- bare WC(0001), ending in W, recoil ejection of W from the surface, kick along the outward normal to the W atom, which has 3 W-C bonds to the surface and is outermost, 0.88 nm² cell at 0 K, one trajectory after a recoil of 13.21 eV: r²SCAN molecular dynamics site-projected magnetic moment of the W (atomic spheres) at 15.29 fs 0.00 Bohr magnetons, site-projected magnetic moment of the W (atomic spheres) at 30.88 fs 1.33 Bohr magnetons, site-projected magnetic moment of the W (atomic spheres) at 49.08 fs 2.72 Bohr magnetons, site-projected magnetic moment of the W (atomic spheres) at 72.47 fs 3.45 Bohr magnetons, site-projected magnetic moment of the W (atomic spheres) at 98.46 fs 3.87 Bohr magnetons, site-projected magnetic moment of the W (atomic spheres) at 129.66 fs 4.18 Bohr magnetons